Calculated properties

Zr<sub>2</sub>MoRu<sub>3</sub>Si<sub>3</sub> (space group Amm2) (+1% uniaxial strain along [100]) was studied in DFT (r2SCAN), where its longest Si–neighbour distance in the first coordination sphere equals 2.794 angstrom and its mean strain normal to the load axis equals -0.371 %. orthorhombic tridymite (silicon dioxide) (space group C222<sub>1</sub>) (-0.75% biaxial strain in the (001) plane) was studied in DFT (PBEsol), where its longest Si–neighbour distance in the first coordination sphere equals 1.622 angstrom and its out-of-plane strain normal to (001) equals 0.023 %. Within DFT (r2SCAN), Ge<sub>4</sub>Si<sub>5</sub>C<sub>5</sub> (space group Cm) (-1.2% uniaxial strain along [100]) is found to have a longest Si–neighbour distance in the first coordination sphere of 2.334 angstrom and a mean strain normal to the load axis of 0.295 %. Within DFT (PBE), GeSiN<sub>2</sub>O (space group P2<sub>1</sub>) (+0.75% biaxial strain in the (100) plane) is found to have a longest Si–neighbour distance in the first coordination sphere of 1.750 angstrom and an out-of-plane strain normal to (100) of -0.419 %. Ni2GeSi (space group Pmm2) (+2.4% uniaxial strain along [100]) was studied in DFT (PBE), where its longest Si–neighbour distance in the first coordination sphere equals 2.780 angstrom and its mean strain normal to the load axis equals -1.088 %. LaPtInSi<sub>2</sub> (space group Pmm2) (+2% uniaxial strain along [100]) was studied in DFT (PBE), where its longest Si–neighbour distance in the first coordination sphere equals 2.711 angstrom and its mean strain normal to the load axis equals -0.727 %. orthorhombic silicon(IV) selenide (-1.5% biaxial strain in the (001) plane) was studied in r2SCAN+D3(BJ), where its longest Si–neighbour distance in the first coordination sphere equals 2.280 angstrom and its out-of-plane strain normal to (001) equals 0.061 %. Within DFT (PBEsol), Ti<sub>2</sub>SiGe (space group P2<sub>1</sub>/m) (+1% biaxial strain in the (001) plane) is found to have a longest Si–neighbour distance in the first coordination sphere of 2.826 angstrom and an out-of-plane strain normal to (001) of -0.921 %. Within DFT (PBEsol), SnSiO<sub>4</sub> (space group Cmmm) (+1.5% biaxial strain in the (001) plane) is found to have a longest Si–neighbour distance in the first coordination sphere of 1.861 angstrom and an out-of-plane strain normal to (001) of -0.951 %. Ru<sub>2</sub>CoNiSi<sub>8</sub> (space group C2/m) (-1% biaxial strain in the (001) plane) was studied in DFT (PBE), where its longest Si–neighbour distance in the first coordination sphere equals 2.983 angstrom and its out-of-plane strain normal to (001) equals 1.288 %. TiGeSi (space group F222) was studied in DFT (PBE), where its longest Si–neighbour distance in the first coordination sphere equals 2.846 angstrom. GeSi2O6 (space group C222) (-2.4% biaxial strain in the (001) plane) was studied in DFT (PBEsol), where its longest Si–neighbour distance in the first coordination sphere equals 1.617 angstrom and its out-of-plane strain normal to (001) equals 2.908 %. GeSiO<sub>4</sub> (space group Cmmm) (-1.6% uniaxial strain along [100]) was studied in DFT (PBEsol), where its longest Si–neighbour distance in the first coordination sphere equals 1.807 angstrom and its mean strain normal to the load axis equals 0.221 %. PdNi<sub>3</sub>Sn<sub>2</sub>Si<sub>2</sub> (space group Pm) (-1.5% biaxial strain in the (001) plane) was studied in DFT (PBEsol), where its longest Si–neighbour distance in the first coordination sphere equals 2.474 angstrom and its out-of-plane strain normal to (001) equals 2.132 %. Within DFT-LDA, CeYCo<sub>4</sub>Si<sub>4</sub> (space group C2/m) (-1% biaxial strain in the (001) plane) is found to have a longest Si–neighbour distance in the first coordination sphere of 2.461 angstrom and an out-of-plane strain normal to (001) of 0.779 %. Within DFT (PBE), CoNiGeSi (space group Pmn2<sub>1</sub>) is found to have a longest Si–neighbour distance in the first coordination sphere of 2.732 angstrom. Within DFT (PBEsol), Hf<sub>6</sub>CoNi<sub>3</sub>Si<sub>6</sub> (space group Cm) (+1.5% biaxial strain in the (001) plane) is found to have a longest Si–neighbour distance in the first coordination sphere of 2.979 angstrom and an out-of-plane strain normal to (001) of -0.964 %. SnGe<sub>2</sub>SiO<sub>8</sub> (space group Imm2) (at 12 GPa) was studied in DFT (r2SCAN), where its longest Si–neighbour distance in the first coordination sphere equals 1.827 angstrom and its dilatation ΔV/V equals -4.285 %. GeSi<sub>5</sub>N<sub>8</sub> (space group Pm) (-1.6% biaxial strain in the (001) plane) was studied in DFT (PBEsol), where its longest Si–neighbour distance in the first coordination sphere equals 1.756 angstrom and its out-of-plane strain normal to (001) equals 1.189 %. CoPd<sub>3</sub>Ge<sub>2</sub>Si<sub>2</sub> (space group Pm) (at 6 GPa) was studied in DFT (r2SCAN), where its longest Si–neighbour distance in the first coordination sphere equals 2.668 angstrom and its dilatation ΔV/V equals -3.385 %. SnSi<sub>5</sub>C<sub>2</sub>Ge<sub>4</sub> (space group Pm) (-1% biaxial strain in the (001) plane) was studied in DFT (PBEsol), where its longest Si–neighbour distance in the first coordination sphere equals 2.501 angstrom and its out-of-plane strain normal to (001) equals 0.754 %. Within DFT (PBEsol), Ti<sub>3</sub>MoSi<sub>4</sub> (space group Pmmm) is found to have a longest Si–neighbour distance in the first coordination sphere of 2.866 angstrom. Ge<sub>3</sub>Si<sub>3</sub>N<sub>8</sub> (space group Pm) (-0.5% uniaxial strain along [100]) was studied in DFT (PBE), where its longest Si–neighbour distance in the first coordination sphere equals 1.792 angstrom and its mean strain normal to the load axis equals 0.138 %. Within DFT (PBE), titanium orthosilicate (TiSiO<sub>4</sub>) (space group P2) (+2% biaxial strain in the (010) plane) is found to have a longest Si–neighbour distance in the first coordination sphere of 1.641 angstrom and an out-of-plane strain normal to (010) of -1.321 %. Within DFT (PBEsol), GeSi<sub>2</sub>N<sub>4</sub> (space group P2<sub>1</sub>/m) (-2% biaxial strain in the (001) plane) is found to have a longest Si–neighbour distance in the first coordination sphere of 1.739 angstrom and an out-of-plane strain normal to (001) of 1.551 %. C54 titanium disilicide (+1% uniaxial strain along [001]) was studied in DFT (PBE), where its longest Si–neighbour distance in the first coordination sphere equals 2.797 angstrom and its mean strain normal to the load axis equals -0.143 %. PtPdGeSi (space group P2<sub>1</sub>/m) (+0.5% biaxial strain in the (100) plane) was studied in DFT (r2SCAN), where its longest Si–neighbour distance in the first coordination sphere equals 2.590 angstrom and its out-of-plane strain normal to (100) equals -0.474 %. thortveitite-type lutetium disilicate (+1% biaxial strain in the (001) plane) was studied in DFT (PBE), where its longest Si–neighbour distance in the first coordination sphere equals 1.650 angstrom and its out-of-plane strain normal to (001) equals -1.062 %. NbW<sub>2</sub>MoSi<sub>8</sub> (space group Cmmm) (+1.5% biaxial strain in the (100) plane) was studied in DFT (r2SCAN), where its longest Si–neighbour distance in the first coordination sphere equals 2.696 angstrom and its out-of-plane strain normal to (100) equals -0.475 %. CoCuSi2 (space group Pmc21) (+1% biaxial strain in the (001) plane) was studied in DFT (PBEsol), where its longest Si–neighbour distance in the first coordination sphere equals 2.642 angstrom and its out-of-plane strain normal to (001) equals -0.906 %. Within DFT (PBEsol), Pt<sub>7</sub>PdGeSi<sub>7</sub> (space group Pm) (+1% biaxial strain in the (001) plane) is found to have a longest Si–neighbour distance in the first coordination sphere of 2.926 angstrom and an out-of-plane strain normal to (001) of -0.995 %. Within DFT (PBEsol), Ir<sub>2</sub>PtNiSi<sub>4</sub> (space group Pm) (-2% biaxial strain in the (001) plane) is found to have a longest Si–neighbour distance in the first coordination sphere of 2.735 angstrom and an out-of-plane strain normal to (001) of 1.870 %.